compound, symmetry, system, functional, remark, result, lab value
tetragonal zirconia, -, "(100)-oriented surface, 10.8 Å thin film", PBE0@PBE, -, CBM depth below vacuum 1.22 eV, ZrO2 (phase not stated): electron affinity 2.07 eV
Ba2TaSnO6, P4/mmm, "Sb substituting for Sn, 1 in 4", SevenNet-l3i5 (machine-learned potential), -, ΔE_sub 0.69 eV, -
alpha-PbO2-type SnO2, Pbcn, "Ga substituting for Sn, 1 in 8", PBE, -, total spin magnetic moment of the cell 1 Bohr magnetons; maximum site-projected spin moment 0.282 Bohr magnetons, -
magnesium metasilicate (MgSiO3), "C2/m, no. 12", "(100)-oriented surface, 15.6 Å thin film", PBE, -, surface energy γ 0.92 J m-2, -
tantalum pentoxide (Ta2O5), "Cmmm, no. 65", "(010)-oriented surface, 6.4 Å thin film", r²SCAN, -, CBM depth below vacuum 3.42 eV, Ta2O5 (phase not stated): electron affinity 3.3 eV
TaMoSe4, "Cm, no. 8", "neutral Se vacancy (site 1 of 4), supercell of 36 atoms", r2SCAN+rVV10, -, "near-Fermi-level density of states (DOS, window half-width ≈ 0.4 eV) 0.408 states/eV per atom", -
wurtzite aluminum phosphide, "P63mc, no. 186", "neutral P vacancy, P-rich limit, 36-atom supercell", PBEsol, doubtful, formation energy 3.94 eV, -
NbSi2C3, "P3m1, no. 156", "B-for-C substitution (site 2 of 6), 5.56% B doping", LDA, -, "near-Fermi-level density of states (DOS, window half-width ≈ 0.4 eV) 0.287 states/eV per atom", -